Computed values

When the adsorbed product of the step In-O-H* + HfCl4 → In-O-HfCl3* + HCl (earlier: InMe3 binds at O-H and loses Me as CH4, then H2O replaces the grafted group's Me with OH, releasing CH4 (twice)) on α-cristobalite SiO2(101) with 4.9 single silanols per nm² (coverage 0.61 per nm²) is calculated with r²SCAN on r²SCAN+rVV10 geometries (remark: the product may have lower forms), the adsorption-induced vacuum level shift ΔE_vac (relative to the surface without adsorbate) is 0.25 eV.
When the adsorbed product of the step (O)2Hf(C5H5)(NMe2)* + H2O → (O)2Hf(C5H5)(OH)* + HNMe2 (earlier: HfCp(NMe2)3 binds at O-H and loses NMe2 as HNMe2, then the grafted group loses NMe2 as HNMe2 to another O-H) on hydroxylated (-111) surface of monoclinic HfO2 with 2.3 terminal and 2.3 bridging OH groups per nm² (coverage 0.76 per nm²) is calculated with r²SCAN on r²SCAN+rVV10 geometries (remark: the product may have lower forms), the adsorption-induced vacuum level shift ΔE_vac (relative to the surface without adsorbate) is -0.24 eV.
We ran r²SCAN on r²SCAN+rVV10 geometries on intact adsorbed tBuCOOH on a-Al2O3 (7.2 OH/nm²) (coverage 0.90 per nm²) (remark: one small patch, and a learned potential made the glass; the surface is metastable, as it has a lower form) and found that its adsorption-induced vacuum level shift ΔE_vac (relative to the surface without adsorbate) is -0.61 eV.